Calculated properties

α-cristobalite SiO<sub>2</sub>(101) with a single-silanol density of 4.9 nm⁻², reaction Ga-O-H* + Sn(NMe2)4 → Ga-O-Sn(NMe2)3* + HNMe2 (next cycle's ligand exchange; following O-H* + GaMe3 → O-GaMe2* + CH4 and then O-GaMe2* + H2O → O-GaMe(OH)* + CH4 and then O-GaMe(OH)* + H2O → O-Ga(OH)2* + CH4; the grafted Ga is bonded to one O and one OH of the surface), 1.63 nm² surface cell; r2SCAN+rVV10 (remark: not checked against measurements; includes a rearrangement of the surface; the starting surface has a lower form); adsorption energy before reaction (negative if bound): -2.04 eV